{"compound": "gas-phase reaction Sn(SiCl3)Cl3 → SnCl3 + SiCl3", "method": "a collision-limit estimate on r²SCAN-D4//PBE0-D3(BJ)", "remark": "not checked against measurements", "log10 of an upper bound on the high-pressure rate constant in s⁻¹ (200 °C)": -5.4, "log10 of an upper bound on the high-pressure rate constant in s⁻¹ (300 °C)": -1.0, "log10 of an upper bound on the high-pressure rate constant in s⁻¹ (400 °C)": 2.1}
{"compound": "In-Ga-O in the amorphous phase (In:Ga at. ratio 1:1)", "system": "O atom (bonded to 3 In at 2.03 to 2.14 Å), defect-free, quenched sample 3", "method": "r²SCAN", "remark": "such values missed their lab check; a learned potential made the glass", "quadrupole coupling C_Q of ¹⁷O [MHz]": 4.32, "field-gradient asymmetry η": 0.57}
{"compound": "amorphous HfO2 with 6.7 OH per 100 Å² of surface", "system": "reaction O-[C5H13O2Si]* + HfCp2Me2 → O-Hf(C5H5)2Me* + [C5H13O2Si]Me* (HfCp2Me2 = bis(cyclopentadienyl)dimethylhafnium) at a full inhibitor layer of trimethoxy(propyl)silane (bound by Si(nPr)(OMe)3 + H* → SiC5H13O2* + CH4O; 2.5 per nm²), less one molecule per cell,, 1.19 nm² cell", "method": "optB88-vdW//r²SCAN+rVV10", "remark": "not checked against measurements; one patch of a glass that a learned potential made", "reaction energy (from the separated reactants to the adsorbed products) [eV]": -0.57}
{"compound": "electron-induced ion-pair dissociation of gaseous TiCl3(OAc) into the TiCl3⁻ anion and a rearranged OAc⁺ cation", "method": "r²SCAN-D4//ωB97X-D3(BJ)", "remark": "not checked against measurements", "thermochemical threshold energy at 0 K [eV]": 10.23}
{"compound": "amorphous InGaZnO_x (In/Ga/Zn molar ratio 1/1/4)", "system": "O atom (bonded to 3 In and 1 Zn; 2.76 Å from the defect) at an O vacancy holding one H (charge +1; as H on metal; the missing O was bonded to 1 In and 3 Zn; nearest metals Zn at 1.7 Å, Zn at 1.9 Å, In at 2.2 Å, Zn at 2.5 Å and Ga at 3.6 Å)", "method": "r²SCAN", "remark": "such values missed their lab check; a learned potential made the glass", "quadrupole coupling C_Q of ¹⁷O [MHz]": -2.85, "field-gradient asymmetry η": 0.82}
{"compound": "isolated system of one neutral arsenic atom and one neutral bromine atom", "system": "lowest electronic state found, spin-unrestricted", "method": "scalar-relativistic r²SCAN", "net number of unpaired spins (2 Å apart)": 2, "net number of unpaired spins (2.2 Å apart)": 2}
{"compound": "the gas-phase dissociative ionization e⁻ + ZrF(NH2) → ZrF⁺ + NH2 + 2 e⁻", "method": "ωB97M-V//ωB97X-D3(BJ)", "remark": "not checked against measurements; a ground state's spin is unsure", "thermochemical threshold energy at 0 K [eV]": 10.96}
{"compound": "clean ruthenium (0001) versus OH-terminated amorphous SiO2 (4.1 OH/nm²)", "system": "initial uptake of (1-ethyl-1,4-cyclohexadiene)(ethylbenzene)ruthenium after the inhibitor trimethoxy(propyl)silane (100 Pa; a layer with a one-molecule gap in each cell wherever it stays), precursor at 10 Pa", "method": "transition-state theory on optB88-vdW//r²SCAN+rVV10 (no better than guessing on published processes)", "remark": "r2SCAN+rVV10 missed its lab check on sticking probabilities; first steps on ideal surfaces, not a film's selectivity; one patch of a glass that a learned potential made; the limits are for a further step that takes 1 s or no time; the reference surface relaxed to a lower form; the slab has a lower form; this approach missed its lab check on selectivity; uptake on Ru(0001) may be too high; uptake on SiO2 is rough", "lower limit of log10 of the uptake rate on Ru(0001) over that on SiO2 (250 °C)": 16.1, "lower limit of log10 of the uptake rate on Ru(0001) over that on SiO2 (350 °C)": 14.5, "upper limit of log10 of the uptake rate on Ru(0001) over that on SiO2 (250 °C)": 17.7, "upper limit of log10 of the uptake rate on Ru(0001) over that on SiO2 (350 °C)": 18.1}
{"compound": "the aqueous reaction H2SO4 + W(O)2(OH)(OW(O)2(OH)) → W(O)2(OH)(OS(O)2(OH)) + W(O)2(OH)2", "system": "undissociated molecules at 1 mol/L in pure water, no explicit solvent", "method": "DLPNO-CCSD(T)/CBS//B3LYP-D4 plus ωB97M-V/SMD solvation", "remark": "checked against only a few measurements", "Gibbs energy of reaction at 25 °C [kJ/mol]": 32.3}
{"compound": "Zr at the Σ9 (114)[1-10] symmetric tilt grain boundary in bcc Mo", "system": "substituting for Mo 2.6 Å from the boundary plane, one solute atom per 0.84 nm²", "method": "r²SCAN", "remark": "this method missed its lab check", "segregation energy from a substitutional site in bulk Mo (negative if bound) [eV]": -0.08}
{"compound": "ZB InP", "system": "Ir substitutional on In, net spin 2 μB at charge 0 and 3 μB at charge -1", "method": "HISS + one-dimensional multiphonon theory with HSE06 coupling", "remark": "the spin is unsure; such values missed their lab check badly, and real capture can be far faster", "direct multiphonon capture cross-section at 300 K (electron capture at charge 0) [cm²]": 1.7e-19}
{"compound": "clean (100) surface of TiN", "system": "reaction [C2H5O]* + MoCl5 → Cl* + [C2H5O]MoCl4 at a full inhibitor layer of ethanol (bound by EtOH → C2H5O* + ½ H2; 6.7 per nm²), less one molecule per cell,, 1.78 nm² cell, gas at 10 Pa", "method": "transition-state theory on rev-vdW-DF2//r²SCAN+rVV10", "remark": "not checked against measurements; no saddle was found; the products lie above the transition state; with estimated vibrations", "log10 of the reaction probability per collision (400 °C)": 0.0}
{"compound": "amorphous InGaZnO_x (In/Ga/Zn molar ratio 1/3/2)", "system": "O atom (bonded to 1 In and 2 Ga; 3.51 Å from the defect) at interstitial H (charge +1; as a hydroxyl; nearest metals Ga at 2.5 Å, In at 2.6 Å, Zn at 2.7 Å, Ga at 2.9 Å and Ga at 3.3 Å)", "method": "r²SCAN", "remark": "such values missed their lab check; a learned potential made the glass", "quadrupole coupling C_Q of ¹⁷O [MHz]": 5.55, "field-gradient asymmetry η": 0.14}
{"compound": "HF on unpassivated amorphous Al2O3", "system": "coverage 0.90 per nm², reacted: split into F (on Al) and H (on O), 1 F-H bond opened", "method": "RPBE-D3//r²SCAN+rVV10", "remark": "not checked against measurements; one small patch, and a learned potential made the glass; other products may be lower", "reactive adsorption energy from the gas (negative if exothermic) [eV]": -2.26}
{"compound": "MnP-type NiSi", "space_group": "No. 62", "system": "(001) top surface, current in that plane and perpendicular to [010], single crystal with fully diffuse surfaces", "method": "r²SCAN + a Boltzmann size-effect model", "remark": "not checked against measurements; its bulk resistivity comes from a calculation that missed its lab check", "thin-film resistivity at 295 K (5 nm thick) [μΩ cm]": 13.7, "thin-film resistivity at 295 K (10 nm thick) [μΩ cm]": 11.5, "thin-film resistivity at 295 K (20 nm thick) [μΩ cm]": 10.1}
{"compound": "gaseous SiI2", "system": "name: diiodosilylene", "method": "ωB97M-V without VV10//ωB97X-D3(BJ)", "dipole moment [D]": 0.81}
{"compound": "monomeric TMA on germanium(100)-(2×1) with one Cl atom on each dimer atom", "system": "coverage 0.78 per nm², reacted: split into AlC2H6Cl (with Cl from the surface, on Cl) and CH3 (on Ge), 1 Al-C bond opened", "method": "HSE06-D3//r²SCAN+rVV10", "remark": "not checked against measurements; counts from the monomer, though the vapour can be largely dimers; other products may be lower", "reactive adsorption energy from the gas (negative if exothermic) [eV]": -1.84}
{"compound": "the aqueous cleavage of the Si-C bond of SiF3-CH3 (a cluster model of a low-k organosilicate) by acid hydrolysis with H3O⁺", "system": "2 further explicit waters, etchant at 1 mol/L, associative path", "method": "PBE0-D3(BJ)/SMD//B3LYP-D4", "remark": "this method missed its lab check; probably too high, as the hydronium must stay beside the bond", "Gibbs energy barrier at 25 °C (largest rise from the reactants or any minimum reached first) [kJ/mol]": 181.2, "log10 of the Eyring rate per bond in s⁻¹ (25 °C, 1 mol/L of etchant)": -19.0}
{"compound": "single Rb atom inserted into an amorphous SiCN:H network with 39 at.% H", "system": "charge +1, mean over cells", "method": "r²SCAN", "remark": "not checked against measurements; the glass is a bond-switching model", "barrier to migrate 10 Å from its lowest site [eV]": 0.83}
{"compound": "orthorhombic Hf0.5Zr0.5O2(100) on amorphous Al2O3", "system": "O atom (bonded to 2 Al at 1.77 to 1.94 Å, 1 Zr at 2.13 Å and 1 Hf at 2.33 Å; 0.1 Å into the amorphous Al2O3 from the interface) in a stack", "method": "HSE06 ΔSCF", "remark": "atoms' shifts narrowly missed their lab check; one small model of the interface; the alloy is an ordered stand-in; includes this model's interface dipole", "core-level O 1s binding-energy shift (relative to the mean line inside the orthorhombic Hf0.5Zr0.5O2) [eV]": 0.25}
{"compound": "NH2 adsorbed on Ru(0001) precovered with 0.6 cymene per nm²", "system": "1.59 nm² cell, cymene: p-cymene", "method": "r²SCAN+rVV10//rev-vdW-DF2", "remark": "the same calculation in rev-vdW-DF2 missed its lab check on clean surfaces", "formation energy (against NH3(g) and H2(g)) [eV]": -0.73}
{"compound": "single Ru adatom on a free-standing pristine 1H-MoSe2 monolayer", "system": "where it lands, in a periodic sheet of 81 atoms", "method": "r²SCAN+rVV10", "highest filled level relative to the vacuum (on the atom's side) [eV]": -4.99, "lowest empty level relative to the vacuum (on the atom's side) [eV]": -4.18}
{"compound": "reaction of the H2PO4⁻ anion with Si(OSiH3)F2–OSiH3 (model compound for SiO2) that cleaves the Si–O linkage in water", "system": "3 further explicit waters, etchant at 1 mol/L, associative path", "method": "ωB97M-V/SMD//B3LYP-D4", "remark": "this method missed its lab check", "gas-phase electronic part of the Gibbs energy barrier at 25 °C [kJ/mol]": -148.5, "continuum solvation part of the Gibbs energy barrier at 25 °C [kJ/mol]": 116.7, "zero-point part of the Gibbs energy barrier at 25 °C [kJ/mol]": 7.1, "thermal enthalpy part of the Gibbs energy barrier at 25 °C [kJ/mol]": -3.6, "entropic (-TΔS) part of the Gibbs energy barrier at 25 °C [kJ/mol]": 66.8}
{"compound": "an isolated pair of neutral B and Rb atoms", "system": "lowest electronic state found, spin-unrestricted", "method": "scalar-relativistic r²SCAN", "net number of unpaired spins (0.4 Å apart)": 2, "net number of unpaired spins (0.45 Å apart)": 2, "net number of unpaired spins (0.5 Å apart)": 2, "net number of unpaired spins (0.6 Å apart)": 2, "net number of unpaired spins (0.7 Å apart)": 2, "net number of unpaired spins (0.8 Å apart)": 2}